Simulation summary

V3Ca2O8 (space group #12), temperature: 300 K by r2SCAN+U → median free path (heat carriers) 32 nm, median speed (heat carriers) 3.8 km/s, median lifetime (heat carriers) 6.8 ps
Mg2CoF6 (space group R3) by r2SCAN+U and HSE06 → strongest infrared line 417 cm-1, strongest infrared line's intensity 836 km/mol, total infrared intensity 2249 km/mol, highest polar longitudinal frequency 595 cm-1
AuLaOS (space group #67), temperature: 600 K by r2SCAN → frequency below which heat is carried in 100 nm grains (50%) 65 cm-1, frequency below which heat is carried in 100 nm grains (90%) 348 cm-1
BaHfP2O8 (space group #12), valence-band holes by r2SCAN + spin-orbit coupling → Seebeck coefficient at 300 K (doping 1e+18 per cm³) 727 μV/K, Seebeck coefficient at 300 K (doping 1e+19 per cm³) 529 μV/K, Seebeck coefficient at 300 K (doping 1e+20 per cm³) 331 μV/K, Seebeck coefficient at 300 K (doping 1e+21 per cm³) 138 μV/K